Task: estimate the DFT-HSE06 result for Fe6In2B (P-62m).
Answer: DOS near EF (about ±0.4 eV) 0.248 states/eV per atom, degree of spin polarisation around EF -1.09 % and max. atomic spin moment ms 3.066 Bohr magnetons

Q: What does r²SCAN+SOC give for Hf substituting for Zr (next to 4 Al, 4 Pd and 4 Zr) in Zr3Pd2Al (P4/mmm) (1 in 12)?
A: The DOS near EF (about ±0.4 eV) is 0.855 states/eV per atom.